Computed values

formula, symmetry, system, functional, remark, Cu 2p core-level shift with respect to Cu_Hf in the -3 charge state [eV]
monoclinic HfO2, P21/c, "In on Hf's site next to interstitial Cu, charge 0, atom: Cu with 5 O at 1.98 to 2.32 Å, 1 In at 2.46 Å and 2 Hf at 2.66 to 2.80 Å, part of the defect", HSE06 ΔSCF on r2SCAN geometries, "such values missed their lab check, which had only other elements", 2.66